Q: What does rev-vdW-DF2 give for the band of the Mo-O stretch of O bonded to C and three Mo (mixed with the skeletal bend at Mo bonded to 10 Mo and O; the lower in wavenumber of 2 such; one mode per cell) at the reacting site before the step OMe* → H2C=O* + H* (earlier: OMe is adsorbed alone) on clean (110) surface of molybdenum (in-plane cell area of 1.1 nm²) (remark: such values missed their lab check in r2SCAN+rVV10)?
A: The vibrational frequency in the harmonic approximation is 317 1/cm.

Q: What does DFT (PBEsol) give for the band of the C-C stretch of CH2 bonded to two C (mixed with the bend of CH bonded to two C and Ir; rock of CH2 bonded to two C; the 3rd highest in wavenumber of 4 such; one mode per cell) at the reacting site after the step O-H* + Ir(EtCp)(cod) → O-Ir(cod)* + EtCpH (cod = 1,5-cyclooctadiene) on SiO2(101) (α-cristobalite, 4.9 single silanols/nm²) (in-plane cell area of 1.6 nm²) (remark: not checked against measurements; another conformer than in r2SCAN+rVV10; the product may have lower forms; rough, from few k-points)?
A: The per-cell infrared absorption intensity summed over x and y in the surface plane is 7.1 km/mol.

Task: estimate the r2SCAN with half a core hole result for an O atom (neighbours Ga at 1.86 Å (which has 4 O), Ga at 1.86 Å (4 O), In at 2.13 Å (5 O)) in amorphous In-Ga oxide (In:Ga = 1:5) (defect-free, quenched sample 3, 1 eV broadening, energy scale calibrated to ZnO's measured peak) (remark: not checked against measurements; a learned potential made the glass).
Answer: O K-edge absorption cross section at the 1st of 2 peaks 1.38 Mb and X-ray absorption cross-section σ at the 2nd of 2 O K-edge peaks 0.79 Mb

Q: What does LAK on r2SCAN geometries give for an In atom (neighbours O at 2.09, 2.17, 2.25, 2.26 and 2.50 Å; nearest metal Zn at 3.22 Å; 2.15 Å from the defect) with the most spin in its sphere at an O vacancy with one H 4.1 Å away (charge 0; as H on metal; the missing O was bonded to 2 In, 1 Ga and 1 Zn; the metals nearest to the vacant site are In at 1.9 Å, In at 2.1 Å, Zn at 2.2 Å, Ga at 3.3 Å and Ga at 3.4 Å) in amorphous-phase InGaZnO4 (remark: a learned potential made the glass; it may ionize in a larger cell; this form is never the stable one in HSE06)?
A: The local s spin magnetization inside the PAW sphere is 0.125 electrons, the p-orbital spin population in the atom's PAW sphere is 0.083 electrons and the local d spin magnetization in the PAW sphere is 0.002 electrons.

Q: What does HSE06 on r2SCAN geometries give for a Ga atom (bonded to 4 O; 2.60 Å from the defect) at an O vacancy (charge +2; the missing O was bonded to 2 Ga and 2 Zn; nearest metals Zn at 2.1 Å, Ga at 2.5 Å, Ga at 2.6 Å, Ga at 2.6 Å and Zn at 2.7 Å) in a-Ga-Zn-O (cation ratio Ga:Zn = 1:2) (remark: such values missed their lab check; a learned potential made the glass)?
A: The C_Q(⁷¹Ga) is 12.6 MHz.

Task: estimate the r2SCAN meta-GGA result for SiC [P63mc, hexagonal] (6H, (0001)[1-100] shear, all other stress components relaxed).
Answer: elastic strain energy per atom at a shear strain of 1.4% 1.1 meV per atom, elastic strain energy per atom at a shear strain of 3.5% 6.9 meV per atom, elastic strain energy per atom at a shear strain of 7% 27.4 meV per atom, elastic strain energy per atom at a shear strain of 10.5% 60.9 meV per atom, elastic strain energy per atom at a shear strain of 14% 106.3 meV per atom and elastic strain energy per atom at a shear strain of 17.5% 162.3 meV per atom

Q: What does harmonic transition-state theory on r2SCAN+rVV10//rev-vdW-DF2 give for the reaction Al(Me-amd)Cl* → Al(Me-amd)* + Cl* on Al-terminated NiAl(100) (Me-amd: N,N'-dimethylacetamidinate) (remark: the same calculation in rev-vdW-DF2 missed its lab check on barriers)?
A: The log10 kf(200 °C) in s⁻¹ is 2.9, the log10 kf(300 °C) in s⁻¹ is 4.6, the log10 kf(400 °C) in s⁻¹ is 5.7 and the log10 of the reverse reaction rate per site in s⁻¹ at unit coverages and 300 °C is 4.6.

Q: What does PBEsol ΔSCF on r2SCAN+rVV10 geometries give for a Ru atom (in O4Ru; bonded to 4 O, and to N of the surface) of reacted RuO4 (split into O3Ru (on Ga and N) and O (on Ga)) on bare (10-10) face of GaN (surface concentration Γ = 1.01 nm⁻²) (remark: its lab check passed, but had no case like this; its calibration, in a metal, may not carry over; other products may be lower; less sure, as electrons probably drifted into a level that the hole pulls down; functionals disagree widely; less sure for a transition metal in a compound)?
A: The binding energy Eb of the ruthenium 3d5/2 level with respect to the vacuum level of the surface without adsorbates (calibrated to one measured line) is 288.51 eV.

Q: What does r2SCAN ΔSCF on r2SCAN+rVV10 geometries give for a surface Ti atom (bonded to H and 9 Ti, and to O of the adsorbate; level with the adsorbate-free surface's top heavy atom) beside reacted MeOH (split into CH3O (on Ti) and H (on Ti)) on clean (0001) surface of titanium (surface concentration Γ = 0.84 nm⁻²) (remark: its lab check passed, but had no case like this; other products may be lower)?
A: The Ti 2p3/2 core-level binding energy relative to EF (calibrated against one experimental peak) is 453.81 eV, the Ti 2p3/2 binding energy shift relative to the substrate peak is 0.09 eV, the initial-state term of ΔEB(Ti 2p3/2) relative to the substrate line is 0.23 eV and the Ti 2p3/2 XPS shift due to final-state effects, measured from the substrate's own peak is -0.14 eV.

Q: What does r2SCAN meta-GGA give for Ru interstitial in a-TiSi2O6 (q = +2, mean over supercells) (remark: a learned potential made the glass)?
A: The QTAIM charge of Ru at the start of migration is 1.30 e, the N↑ − N↓ in the initial state of migration is 1 μ_B, the nearest-neighbor distance of Ru in the initial state of migration is 1.96 Å and the deformation energy of the glass, initial site of the hop is 3.15 eV.

Task: estimate the optB86b-vdW result for an AP-stacked bilayer of GaSe-structured AlSe with the AbbA BaaB stacking sequence (stacking listed bottom to top, anions in uppercase) (remark: not checked against measurements).
Answer: wavenumber of the rigid-layer shear mode 14.3 1/cm and interlayer breathing mode frequency in the rigid-layer approximation 30.4 1/cm

Q: What does harmonic transition-state theory on rev-vdW-DF2 give for the reaction Ru(tmm)(CO)3* → Ru(CH2C(CH)CH2)(CO)3* + H* on Ru(10-15) precovered with 8.9 CO per nm² (1.69 nm² cell, tmm: trimethylenemethane) (remark: this method missed its lab check on clean surfaces' barriers; an adsorbed state may be short-lived; may be too fast, as any rise to the separated fragments isn't counted)?
A: The log10 kf(200 °C) in s⁻¹ is 3.3, the log10 kf(300 °C) in s⁻¹ is 5.0 and the log10 kf(400 °C) in s⁻¹ is 6.2.

Task: estimate the HSE06-D3(BJ) on r2SCAN+rVV10 geometries result for one F atom on free-standing graphene with a six-atom hole (one ring) (where it lands).
Answer: net spin magnetisation 1 μ_B, magnitude of the largest atomic moment opposing the main one, in its PAW sphere 0.58 μ_B and largest on-site moment in the PAW sphere, magnitude 0.59 μ_B

Task: estimate the optB88-vdW//rev-vdW-DF2 result for H2/H-covered γ-TiAl(110) (Al-terminated, 8.8 H/nm²) (in-plane cell area 1.37 nm²) (remark: the same calculation in rev-vdW-DF2 missed its lab check on clean surfaces).
Answer: energy of adsorption (negative = exothermic) -0.15 eV and weakening of adsorption relative to the clean surface (positive if weaker) -0.09 eV

Task: estimate the optB86b-vdW on r2SCAN geometries result for a platinum dopant on a tungsten site (PtW) in WN [Pm-3m, cubic] (Δμi ≤ 0 and vacancy E_f ≥ 0 as the only bounds on the rich limits, no limits from other compounds) (remark: not checked against measurements).
Answer: solution energy of Pt under W-rich conditions, relative to bulk Pt 3.19 eV and solution energy of Pt under N-rich conditions, relative to bulk Pt 2.11 eV

Q: What does r2SCAN meta-GGA give for aluminum-vacancy-assisted migration of aluminum-site zinc in AlAs (path: the lowest for long-range travel, charge -4) (remark: the pair may not be bound; a rival form or path lies close; it may have changed its form; not checked against measurements)?
A: The activation energy for migration in the most favorable orientation, (001) biaxial strain of -2% is 1.554 eV.